amorphous InGaZnO4 of low density (4.75 g/cm³), Ga atom (bonded to 5 O; 2.10 Å from the defect) at an O vacancy (charge +2; the missing O was bonded to 1 In, 1 Ga and 2 Zn; nearest metals Zn at 2.0 Å, Ga at 2.1 Å, Zn at 2.1 Å, In at 2.9 Å and Zn at 3.1 Å) by HSE06 on r2SCAN geometries (remark: such values missed their lab check; a learned potential made the glass) → ⁷¹Ga quadrupole coupling constant (C_Q) 27.7 MHz